According to EAM (force field), Co5NiPd [#8] (-2% biaxial strain in the (001) plane) has an energy relative to the unstrained cell of 5.469 meV/atom and a mean in-plane stress, positive in tension of -3.898 GPa.